Calculated properties

Calculations on a sheet of C2MnO6 (P21/c, no. 14) (1 monolayer) with r2SCAN+rVV10 yield an ionization energy of 8.9 eV.

Calculations on the SiSn(10-10) surface (#186) (11.1 Å film with H-terminated surfaces) with PBEsol yield an ionization energy of 4.4 eV.

With PBE0@PBE, we obtain for the CdBeSeTe(11-20) surface (#156) (6.2 Å thick) an ionization energy of 6.6 eV.

Calculations on the (11-20) surface of Li4NCl (R-3m) (3.6 Å film) with LDA yield an ionization energy of 3.0 eV.

With PBE+D3(BJ), we obtain for a freestanding sheet of PTeAsSe$_{2}$ (#8) (number of layers: 2) (remark: doubtful) an ionization energy of 4.6 eV.

Calculations on the (110) surface of 3C-SiC (F-43m) (15.5 Å film, hydrogen-capped) with LDA yield an ionization energy of 5.2 eV.

Calculations on the vacancy-ordered double perovskite cesium hexabromoplatinate(110) surface (#225) (11.3 Å thick) with BLYP yield an ionization energy of 6.1 eV.

Calculations on a freestanding sheet of Ge$_{4}$H with PBEsol yield an ionization energy of 4.4 eV.

With HSE06@PBE, we obtain for the (11-20) surface of HgMgTe2 (R3m) (4.6 Å film) an ionization energy of 5.9 eV.

Calculations on the (110) surface of chalcopyrite CuGaSe2 (I-42d) (8.1 Å film) with PBE yield an ionization energy of 5.1 eV.

With LDA, we obtain for the Ga$_{2}$AsBi(11-20) surface (#160) (10.5 Å thick) an ionization energy of 4.6 eV.

With PBEsol+D3(BJ), we obtain for the CuPt-ordered InGaP$_{2}$(11-20) surface (6.0 Å thick) an ionization energy of 5.3 eV.